Calculated properties

[r2SCAN+U+rVV10] TlBiVCl6 [P-31c]: net moment = 0.00 μB/atom
[r2SCAN] TlCu(SeO4)2 [R-3]: net moment = 0.17 μB/atom